With PBEsol on r2SCAN+rVV10 geometries, we obtain for an isolated slab with 6 metal-atom layers built from bulk ferroelectric Pca21 Hf0.5Zr0.5O2 in the (100) orientation (c as the polar axis, Hf layers alternating with Zr layers, each surface carrying 2 adsorbed NH3 per 26 Å²) (remark: not checked against measurements; the bare film is only metastable) an average adsorption energy E_ads per NH3 molecule, referenced to the clean slab (negative if favourable) of -0.876 eV.